Computed values

1. NaReF6 (Fm-3m), (001) surface, 4.2 Å film: DFT (LDA) density of states within about 0.2 eV of the Fermi level 0.806 states/eV per atom, spin polarisation near the Fermi level 100 %, largest spin moment on one atom 1.430 μB
2. PtTa2Se6 (C2/m), free-standing 2D crystal, 2L: r2SCAN+D3(BJ) density of states within about 0.2 eV of the Fermi level 0.153 states/eV per atom
3. CaPdCd (Pnma), (001)-oriented surface, 8.4 Å thick layer: DFT (PBEsol) (remark: doubtful) density of states within about 0.2 eV of the Fermi level 0.528 states/eV per atom
4. Co3Ge2 (R-3m), (10-11) surface, 4.2 Å film: LDA+SOC density of states within about 0.2 eV of the Fermi level 1.288 states/eV per atom, largest spin moment on one atom 1.265 μB, largest orbital moment on one atom, in size 0.073 μB
5. TaSn2 (P6222), (11-20)-oriented surface, 11.6 Å thick layer: DFT (PBEsol) density of states within about 0.2 eV of the Fermi level 0.623 states/eV per atom
6. Ir4Zn5 (I4/mmm), (110) surface, 22.5 Å film: r2SCAN+SOC density of states within about 0.2 eV of the Fermi level 0.654 states/eV per atom
7. VRu3 (P63/mmc): HISS density of states within about 0.2 eV of the Fermi level 0.983 states/eV per atom
8. WSi (P4/nmm), (100)-oriented surface, 11.0 Å thick layer: DFT (r2SCAN) density of states within about 0.2 eV of the Fermi level 0.478 states/eV per atom
9. ZrRuPdGa (I-4m2): HSEsol density of states within about 0.2 eV of the Fermi level 0.230 states/eV per atom, mean Fermi velocity 7.994 10⁵ m/s
10. D023 MgAg3, (100)-oriented surface, 6.1 Å thick layer: DFT (PBEsol) density of states within about 0.2 eV of the Fermi level 0.336 states/eV per atom
11. V5Mn6Si (Cmmm), (010) surface, 6.0 Å film: DFT (PBEsol) (remark: doubtful) density of states within about 0.2 eV of the Fermi level 1.166 states/eV per atom, spin polarisation near the Fermi level -30.78 %, largest spin moment on one atom 1.557 μB
12. Mg2Sc3Pd4 (P-3m1), (0001) surface, 8.7 Å film: hybrid DFT (HSE06) density of states within about 0.2 eV of the Fermi level 0.555 states/eV per atom
13. NbIr (Pmma), (100)-oriented surface, 6.8 Å thick layer: DFT (r2SCAN) density of states within about 0.2 eV of the Fermi level 1.117 states/eV per atom
14. VGe2 (P6222): r2SCAN+D3(BJ)-ATM density of states within about 0.2 eV of the Fermi level 0.591 states/eV per atom
15. La3As2S (P-3m1): r2SCAN+SOC density of states within about 0.2 eV of the Fermi level 0.324 states/eV per atom
16. RhPt8Pd2 (C2/m), (001)-oriented surface, 11.9 Å thick layer: DFT (r2SCAN) density of states within about 0.2 eV of the Fermi level 1.734 states/eV per atom